Computed values

crystal	functional	remark	ΔE of reaction with adsorbates at infinite separation [eV]
CH2C(CH)O* + O* → CH2C(C)O* + OH* step on the (10-11) surface of Ru	optB88-vdW//rev-vdW-DF2	not checked against measurements	0.21